DFT results

compound & symmetry & system & method & remark & result \\
\hline
trigonal tellurium & P3$_{1}$21 & nitrogen substitutional & HSE06 hybrid DFT & an unsure finite-size correction; spin-orbit coupling matters here, and is left out; may be too deep; this method missed its lab check & charge-state transition level (−/0) referenced to the VBM 0.10 eV; charge-state transition level (−/0) under the CBM 0.62 eV \\
W-site Co in free-standing 2H-WS$_{2}$ single layer & - & - & HSE06 hybrid DFT & such values missed their lab check & charge-state transition level (0/+) referenced to the VBM 0.37 eV; charge-state transition level (0/+) under the CBM 1.99 eV; position of the +1/0 defect transition level relative to E$_{vac}$ -5.74 eV; charge-state transition level (−/0) referenced to the VBM 1.40 eV; charge-state transition level (−/0) under the CBM 0.96 eV; position of the 0/-1 defect transition level relative to E$_{vac}$ -4.71 eV \\
rutile SnO2 & P42/mnm & interstitial K & HSE06 + a hydrogenic model with r2SCAN's band mass & a lower state may be missing; the host's gap may be too narrow; this method missed its lab check & charge-state transition level (0/+) referenced to the VBM 2.84 eV; charge-state transition level (0/+) under the CBM 0.03 eV \\
Nb on Hf's site in free-standing monolayer 1T-HfSe2 & - & - & rev-vdW-DF2 & depends on the cell's size; such values missed their lab check & charge-state transition level (2−/−) referenced to the VBM 0.87 eV; charge-state transition level (2−/−) under the CBM -0.30 eV; position of the -1/-2 defect transition level relative to E$_{vac}$ -4.82 eV \\
hafnium zirconate (HfZrO$_{4}$) & P$\bar{1}$ & silicon substituting for oxygen, ordered alloy, Wyckoff position 2i with 1 Hf, 2 Zr and 1 O neighbors at an average distance of 2.20 Å & DD-RSH-CAM & - & charge-state transition level (2+/4+) referenced to the VBM 4.07 eV; charge-state transition level (2+/4+) under the CBM 2.45 eV; charge-state transition level (0/2+) referenced to the VBM 5.08 eV; charge-state transition level (0/2+) under the CBM 1.43 eV; charge-state transition level (2−/0) referenced to the VBM 5.40 eV; charge-state transition level (2−/0) under the CBM 1.11 eV \\
low quartz (silicon dioxide) & - & carbon substituting for oxygen neighboring boron substituting for silicon, most stable configuration of each charge state & HSE06 hybrid DFT & not checked against measurements & charge-state transition level (0/+) referenced to the VBM 3.39 eV; pressure coefficient of the (+1/0) charge transition level with respect to the valence band edge 44 meV/GPa; pressure coefficient of the energy separation from the (+1/0) level up to the CBM 61 meV/GPa \\
t-hafnium dioxide & - & hydrogen substituting for oxygen & HSE06 hybrid DFT & the carriers may be the host's own; the host's gap may be too narrow; this method missed its lab check & charge-state transition level (+/3+) referenced to the VBM 3.32 eV; charge-state transition level (+/3+) under the CBM 3.00 eV \\
beta-trisilicon tetranitride & P6$_{3}$/m & hydrogen substituting for nitrogen, Wyckoff 2c, CN = 3 (Si), d$_{avg}$ = 1.73 Å & HSE06 hybrid DFT & the host's gap may be too narrow & charge-state transition level (0/2+) referenced to the VBM 2.03 eV; charge-state transition level (0/2+) under the CBM 3.73 eV; charge-state transition level (2−/0) referenced to the VBM 4.37 eV; charge-state transition level (2−/0) under the CBM 1.40 eV \\
In$_{4}$AsP$_{3}$ & P$\bar{4}$3m & copper interstitial defect, ordered phase of the alloy & r2SCAN+rVV10 with HSE06 band edges + a hydrogenic model with r2SCAN's band mass & a lower state may be missing; less sure for a partly filled d or f shell & charge-state transition level (0/+) referenced to the VBM 1.14 eV; charge-state transition level (0/+) under the CBM 0.01 eV \\
monoclinic arsenic(III) selenide & P2$_{1}$/c & titanium interstitial defect & HSE06 hybrid DFT & a lower state may be missing; less sure for a partly filled d or f shell; this method missed its lab check & charge-state transition level (2+/3+) referenced to the VBM 0.39 eV; charge-state transition level (2+/3+) under the CBM 1.67 eV; charge-state transition level (0/2+) referenced to the VBM 1.02 eV; charge-state transition level (0/2+) under the CBM 1.04 eV; charge-state transition level (2−/0) referenced to the VBM 1.64 eV; charge-state transition level (2−/0) under the CBM 0.41 eV \\
2H-molybdenum(IV) telluride & - & titanium substituting for molybdenum & DD-RSH-CAM & less sure for a partly filled d or f shell; this method missed its lab check & charge-state transition level (−/0) referenced to the VBM 0.34 eV; charge-state transition level (−/0) under the CBM 0.80 eV; charge-state transition level (2−/−) referenced to the VBM 0.69 eV; charge-state transition level (2−/−) under the CBM 0.45 eV \\
cubic gallium(III) antimonide & - & molybdenum substituting for gallium & r2SCAN+rVV10 with HSE06 band edges & an unsure finite-size correction; spin-orbit coupling matters here, and is left out; less sure for a partly filled d or f shell & charge-state transition level (0/+) referenced to the VBM 0.38 eV; charge-state transition level (0/+) under the CBM 0.50 eV \\
Ir on Pd's site in free-standing monolayer PdS2 (pentagonal) & - & - & r2SCAN+rVV10 & such values missed their lab check & charge-state transition level (0/+) referenced to the VBM -0.34 eV; charge-state transition level (0/+) under the CBM 1.77 eV; position of the +1/0 defect transition level relative to E$_{vac}$ -6.09 eV; charge-state transition level (−/0) referenced to the VBM 1.14 eV; charge-state transition level (−/0) under the CBM 0.29 eV; position of the 0/-1 defect transition level relative to E$_{vac}$ -4.61 eV \\
in-plane P_Se + V_Se pair in a suspended 2H-WSe$_{2}$ monolayer & - & - & dielectric-dependent range-separated hybrid r2SCAN & such values missed their lab check & charge-state transition level (−/0) referenced to the VBM 0.94 eV; charge-state transition level (−/0) under the CBM 1.64 eV; position of the 0/-1 defect transition level relative to E$_{vac}$ -4.83 eV \\
Bi on Sn's site in free-standing monolayer 1T-SnSe2 & - & - & r2SCAN+rVV10 + SOC & such values missed their lab check & charge-state transition level (−/0) referenced to the VBM 0.53 eV; charge-state transition level (−/0) under the CBM 0.55 eV; position of the 0/-1 defect transition level relative to E$_{vac}$ -5.77 eV \\
Al$_{7}$ScN$_{8}$ & Cm & silver substituting for scandium, ordered phase of the alloy & r2SCAN with HSE06 band edges & less sure for a partly filled d or f shell; the carriers may be the host's own; a charge may not be stable; the host's gap may be too narrow & charge-state transition level (+/2+) referenced to the VBM 0.31 eV; charge-state transition level (+/2+) under the CBM 5.04 eV \\
diamond-cubic Ge & Fd-3m & interstitial C, net spin 1 μB at charge +1 and 0 μB at charge 0 & DD-r2SCAN & the spin is unsure & charge-state transition level (0/+) referenced to the VBM 0.30 eV; charge-state transition level (0/+) under the CBM 0.41 eV \\
wurtzite indium(III) nitride & P6$_{3}$mc & chromium substituting for indium & r2SCAN with HSE06 band edges & an unsure finite-size correction; less sure for a partly filled d or f shell; a charge may not be stable; this method missed its lab check & charge-state transition level (2+/3+) referenced to the VBM 0.43 eV; charge-state transition level (2+/3+) under the CBM 0.25 eV; charge-state transition level (+/2+) referenced to the VBM 0.49 eV; charge-state transition level (+/2+) under the CBM 0.19 eV \\
wurtzite AlN & P63mc & Ti on Al's site, in its lowest form at each charge & HSE06 hybrid DFT & not checked against measurements & charge-state transition level (0/+) referenced to the VBM 3.55 eV; pressure coefficient of the (+1/0) charge transition level with respect to the valence band edge 13 meV/GPa; pressure coefficient of the energy separation from the (+1/0) level up to the CBM 30 meV/GPa \\
B-Ta2O5 & C2/c & interstitial Ar & HSE06 hybrid DFT & a lower state may be missing; the carriers may be the host's own; a less sure level; the host's gap is unsure; the guest may have taken a host atom's site; this method missed its lab check & charge-state transition level (0/3+) referenced to the VBM 1.69 eV; charge-state transition level (0/3+) under the CBM 3.07 eV \\
Al$_{7}$BN$_{8}$ & Cm & molybdenum substituting for aluminum, chemically ordered alloy, 4b site, 4 N neighbors, mean bond length 1.90 Å & r2SCAN with HSE06 band edges & less sure for a partly filled d or f shell; the host's gap may be too narrow & charge-state transition level (2−/−) referenced to the VBM 4.21 eV; charge-state transition level (2−/−) under the CBM 0.88 eV \\
Si on S's site in free-standing monolayer 1T-HfS2 & - & - & dielectric-dependent range-separated hybrid r2SCAN & such values missed their lab check & charge-state transition level (−/0) referenced to the VBM 2.04 eV; charge-state transition level (−/0) under the CBM 1.02 eV; position of the 0/-1 defect transition level relative to E$_{vac}$ -5.46 eV; charge-state transition level (2−/−) referenced to the VBM 2.51 eV; charge-state transition level (2−/−) under the CBM 0.54 eV; position of the -1/-2 defect transition level relative to E$_{vac}$ -4.98 eV \\
4H-SiC & P63mc & interstitial Ta & r2SCAN with HSE06 band edges & a lower state may be missing; spin-orbit coupling matters here, and is left out; less sure for a partly filled d or f shell; an unsure finite-size correction; the host's gap may be too narrow & charge-state transition level (3+/4+) referenced to the VBM 0.36 eV; charge-state transition level (3+/4+) under the CBM 2.77 eV; charge-state transition level (2+/3+) referenced to the VBM 1.14 eV; charge-state transition level (2+/3+) under the CBM 1.99 eV \\
NH on S's site in free-standing monolayer 1T-SnS2 & - & - & r2SCAN+rVV10 & such values missed their lab check & charge-state transition level (0/2+) referenced to the VBM -0.38 eV; charge-state transition level (0/2+) under the CBM 2.33 eV; position of the +2/0 defect transition level relative to E$_{vac}$ -7.49 eV \\